Calculated properties

Ti2N (P42/mnm), Ar trapped at a vacancy of Ti; PBEsol on rescaled r²SCAN geometries (remark: not checked against measurements); log10 of the vacancy concentration per host atom required to trap 50% of the Ar at 100 °C: -49.5; log10 of the vacancy concentration per host atom required to trap 50% of the Ar at 400 °C: -27.6; log10 of the vacancy concentration per host atom required to trap 50% of the Ar at 800 °C: -17.4